Computed values

## perfect crystal of C11b MoSi2, pulled normal to (112) at 0 K with the lateral lattice held and no shear, in its smallest cell, which allows no slip, tension positive
PBEsol results
σ_n at ε = 0%: 0.2 GPa
σ_n at ε = 3%: 13.0 GPa
σ_n at ε = 6%: 22.7 GPa
σ_n at ε = 9%: 29.7 GPa
σ_n at ε = 12%: 34.3 GPa
σ_n at ε = 15%: 36.3 GPa

## low-density a-InGaZnO₄ model with ρ = 5.53 g·cm⁻³, O atom (bonded to 1 In and 2 Ga; 2.78 Å from the defect) at an O vacancy holding two H (charge 0; as two H on metals; the missing O was bonded to 3 In and 1 Ga; nearest metals Ga at 1.9 Å, In at 2.3 Å, In at 2.4 Å, In at 2.8 Å and Zn at 3.3 Å)
HSE06 on r2SCAN geometries results
remark: such values missed their lab check; a learned potential made the glass; includes a lasting rearrangement of the glass
oxygen-17 quadrupolar coupling C_Q: 5.63 MHz

## elementary step HCOOH* → CHOH* + O* on C₂H₅-covered Ru(10-15) with 5.9 preadsorbed C₂H₅ per nm², 1.35 nm² cell
rev-vdW-DF2 results
remark: this method missed its lab check on clean surfaces' barriers; the layer has a lower arrangement that the search missed; the layer rearranges into a higher form than its reference, and a lower one may exist; the search may have missed a lower arrangement of the layer
E_TS − E(gas-phase reactant): 0.55 eV
coverage-induced shift of the transition-state energy from its clean-surface value, both relative to the gas phase: 1.11 eV

## Rh(111)-supported Bi5 cluster, lowest heaped or upright form
PBEsol results
d_min(Bi-Bi) in the cluster: 3.14 angstrom
distance to the nearest surface Rh atom: 2.62 angstrom
total Bader charge of the cluster: 1.45 e
cluster net spin magnetic moment from Hirshfeld analysis: 0.0 μ_B
cluster–substrate binding energy excluding the relaxation of the detached cluster (positive = bound): 10.64 eV